Simulation summary

| formula | theory | minimum Ru-Ru bond length between adsorbate and surface [Å] | d_min(I–Ru), adsorbate I to surface Ru [Å] | d_max(Ru-I) within the adsorbate [Å] |
|---|---|---|---|---|
| RuI2 adsorbate on Ru(0001) | rev-vdW-DF2 | 2.36 | 2.69 | 2.76 |